DFT results

Si2N2O on Si(001), Si dangling bond (backed by three Si, a centre of the Pb family) near the interface, 0.8 Å into the Si from interface 1, total charge 0, reaction: Si-H + HF → Si-F + H2 by RPBE (remark: one path at one site in one model; an end point may not be fully relaxed; not checked against measurements) -> energy of the initial state relative to the neutral passivated site alone and HF in the gas 1.21 eV, energy of the transition state relative to the neutral passivated site alone and HF in the gas 1.41 eV, energy of the final state relative to the neutral passivated site alone and HF in the gas 0.39 eV, reaction energy from separated reactants to separated products -0.61 eV
near-interface Si dangling bond with three O neighbours in SiO2/Si(001) (model 3), 3.6 Å into the amorphous SiO2 from interface 2, total charge 0, reaction: Si-H + HF → Si-F + H2 by DFT-r2SCAN (remark: one path at one site in one model; not checked against measurements) -> energy of the initial state relative to the neutral passivated site alone and HF in the gas -0.45 eV, energy of the final state relative to the neutral passivated site alone and HF in the gas -1.41 eV, reaction energy from separated reactants to separated products -1.48 eV